Simulation summary

Within rev-vdW-DF2, the reaction Ir(CH2CHCH2)* → Ir(CH2CHCH)* + H* on Ir(100) is found to have a TS C···H distance (bond cleavage) of 1.53 Å, a transition-state imaginary-mode wavenumber with immobile slab atoms, sign dropped of 779 cm⁻¹, a q_Bader(ads) at the TS of -0.08 e and a ZPE difference between transition state and initial state of -0.11 eV.